DFT results

compound	symmetry	case	functional	calculated gap between filled and empty levels [eV]	net spin moment of the cell [μB]	largest spin moment on one atom [μB]
Fr$_2$SiCl$_6$	Fm$\bar{3}$m	Se incorporated on the Cl sublattice, 1/24 substitution	r2SCAN0	2.610	1	0.542